Task: estimate the r2SCAN+SOC result for TiAuCuZn in F-43m.
Answer: volume 14.7 Å³ per atom

Q: What does PET-MAD-S 1.6+D3(BJ) (machine-learned potential) give for hexagonal Y3CuSnS7 in P63?
A: The volume is 21.0 Å³ per atom.